Calculated properties

compound  system  functional  remark  result
wurtzite ZnS with Ca on 41.7% of the cation sites  stress-free, one quasi-random Zn28Ca20S48 cell  GGA-PBEsol  not checked against measurements  clamped static relative permittivity perpendicular to the c axis 9.81; ε<sub>zz</sub> (static, z ∥ c) at constant strain 12.07; ε<sub>∞</sub>,⊥ 5.19; extraordinary component of the high-frequency dielectric tensor, E ∥ c 5.39
w-ZnO with Li at 4.17% of the metal sites and charge-balancing vacancies at 2.08% of the O sites  stress-free, Zn<sub>46</sub>Li<sub>2</sub>O<sub>47</sub> SQS supercell, one configuration  DFT-LDA  not checked against measurements  clamped static relative permittivity perpendicular to the c axis 9.14; ε<sub>zz</sub> (static, z ∥ c) at constant strain 9.94
wurtzite GaN with Mg on 16.7% of the cation sites and Hf on 16.7% of the cation sites  (0001) film at 0% biaxial strain, one quasi-random Ga32Mg8Hf8N48 cell  r2SCAN meta-GGA  not checked against measurements  clamped static relative permittivity perpendicular to the c axis 10.22; ε<sub>zz</sub> (static, z ∥ c) at constant strain 12.34
wurtzite-type GaN with lithium substituted on 4.17% and tantalum on 4.17% of the cation sites  stress-free, Ga<sub>44</sub>Li<sub>2</sub>Ta<sub>2</sub>N<sub>48</sub> SQS supercell, one configuration  HSE06 hybrid DFT  not checked against measurements  clamped static relative permittivity perpendicular to the c axis 9.73; ε<sub>zz</sub> (static, z ∥ c) at constant strain 11.13
wurtzite-type GaN with zinc substituted on 8.33% and hafnium on 8.33% of the cation sites  film orientation (0001), +2% biaxial strain, Ga<sub>40</sub>Zn<sub>4</sub>Hf<sub>4</sub>N<sub>48</sub> simulation cell, one quasi-random structure  r2SCAN meta-GGA  not checked against measurements  clamped static relative permittivity perpendicular to the c axis 10.85; ε<sub>zz</sub> (static, z ∥ c) at constant strain 13.45
wurtzite-phase ZnO in which sulfur occupies 8.33% of the anion positions  no external stress, supercell composition Zn<sub>48</sub>O<sub>44</sub>S<sub>4</sub>  r2SCAN meta-GGA  not checked against measurements  clamped static relative permittivity perpendicular to the c axis 9.03; ε<sub>zz</sub> (static, z ∥ c) at constant strain 9.99
Lu-doped wurtzite GaN with Lu on 33.3% of cation sites  film orientation (0001), +2% biaxial strain, Ga<sub>32</sub>Lu<sub>16</sub>N<sub>48</sub> simulation cell, one quasi-random structure  r2SCAN+rVV10  not checked against measurements  clamped static relative permittivity perpendicular to the c axis 10.99; ε<sub>zz</sub> (static, z ∥ c) at constant strain 14.48
wurtzite-phase Zn<sub>0.67</sub>Mg<sub>0.33</sub>O in which selenium occupies 4.17% of the anion positions  stress-free, Zn<sub>32</sub>Mg<sub>16</sub>O<sub>46</sub>Se<sub>2</sub> SQS supercell, one configuration  GGA-PBEsol  not checked against measurements  clamped static relative permittivity perpendicular to the c axis 8.37; ε<sub>zz</sub> (static, z ∥ c) at constant strain 9.61